Crystal & Symmetry & Method & Result \\
\hline
RbAg3TeSe & C2/m & r2SCAN+rVV10 & electric field gradient Vzz at Rb -1.98 ×10²¹ V/m²; asymmetry parameter of the electric field gradient at Rb 0.36; magnitude of the Rb quadrupole coupling constant 6.40 MHz; highest zero-field quadrupole resonance frequency of the Rb nuclei 3.26 MHz; electric field gradient Vzz at Te 15.9 ×10²¹ V/m²; asymmetry parameter of the electric field gradient at Te 0.46 \\
LaIrPtP2 & P4/nmm & r2SCAN & electric field gradient Vzz at La -2.87 ×10²¹ V/m²; asymmetry parameter of the electric field gradient at La 0.00; magnitude of the La quadrupole coupling constant 14.3 MHz; highest zero-field quadrupole resonance frequency of the La nuclei 3.06 MHz \\